With DFT (r2SCAN), we obtain for In1 Pt2 Y1 (space group P63/mmc) an E_form of -1.1 eV per atom.
With a learned potential, on a structure that the potential relaxed and DFT didn't, we obtain for Pt2 Si1 Sn1 (space group P21/m) a mean atomic volume of the structure optimised with a machine-learned potential and not with DFT of 17.11 A^3/atom, a MLIP formation energy (MLIP-relaxed structure, no DFT relaxation) of -0.573 eV per atom and a MLIP energy above competing phases (MLIP-relaxed structure, no DFT relaxation) of 52 meV/atom.
With r2SCAN+rVV10, we obtain for In5 Na1 Se8 (space group F-43m) an E_form of -0.7 eV per atom.
With DFT (r2SCAN), we obtain for Ba1 O6 Pa2 (space group P-3m1) a mass density of 8.64 g/cm3, an E_compound − E_competing phases of -22 meV/atom and a crystal binding energy relative to isolated atoms of 7.30 eV per atom.
Calculations on Mg1 Mn1 Ni2 (space group Fm-3m) (transition: Curie) with PBE linear response yield a Weiss constant θ from linear-response Jij of 740 K.
Calculations on nickel(III) phosphate (NiPO4) (space group P3121) with DFT (r2SCAN) (remark: the magnetic order is undecided) yield a maximum magnetic moment on an individual atom of 1.96 Bohr magnetons, a volume magnetization μ0M of 0.45 T and a magnetic energy difference ΔE = E_other − EFM (lowest-energy other order) of 0.0 meV per magnetic atom.
Calculations on magnesium thioaluminate (MgAl2S4) (space group I-4) with an optimally tuned hybrid (PBE-based) yield a calculated optimally tuned hybrid-functional separation between the lowest direct gap and the fundamental gap of 0.10 eV, a tuned fraction of short-range exact exchange of 38.0 % and a Wannier spread Ω of the orbital used for tuning of 1.90 Å².
Calculations on Ni3 Sb2 Te1 Y3 (space group Imm2) with DFT-PBE yield a mass density of 6.99 g/cm3, an E_compound − E_competing phases of 73 meV/atom, a crystal binding energy relative to isolated atoms of 4.71 eV per atom and a DOS(EF) of 0.34 per eV per atom.
With r2SCAN+U+rVV10, we obtain for Ag1 Br6 Mn1 Ru1 (space group P312) an atomic volume of 26 A^3/atom.
Calculations on Be2NBr (space group Pna21) with DFT-PBE yield an atomic volume of 12 A^3/atom.
Calculations on Al2 Ba1 Se4 (space group I422) with HSEsol yield an E_form of -1.5 eV per atom.
Calculations on gadolinium oxide hydroxide (GdO(OH)) (space group Pca21) with r2SCAN+rVV10 yield an atomic volume of 11 A^3/atom.
Calculations on KNi2S3 (space group P-3m1) with r2SCAN+rVV10 yield a calculated minimum direct band gap of 0.75 eV.
With r2SCAN+rVV10, we obtain for Bi2 Mn1 Se5 Tl2 (space group R-3m) a mass density of 7.62 g/cm3, an E_compound − E_competing phases of 78 meV/atom, a crystal binding energy relative to isolated atoms of 3.19 eV per atom and a DOS(EF) of 0.01 per eV per atom.
Calculations on Br1 N1 Sr1 (space group C2/m) with DFT (r2SCAN) yield a net magnetization of 0.1 μB/atom.
Calculations on Hf1 N2 Ra1 (space group P4/nmm) with DFT (r2SCAN) yield a calculated VBM–CBM gap of 1.4 eV.